Computed values

- rhombohedral lanthanum aluminate (R3̄c), nearest-neighbor N_O–Si_Al pair, most stable configuration of each charge state: HSE (remark: rough, as the host's stress is far from linear; it may have changed its form; not checked against measurements) strain-induced shift in formation energy under -2% in-plane biaxial strain on (001), q = +4, E_F = E_VBM 696 meV, ΔE_form (+1% strain, uniaxial stress ∥ [100], q = +4, E_F at VBM, most stable orientation) -7 meV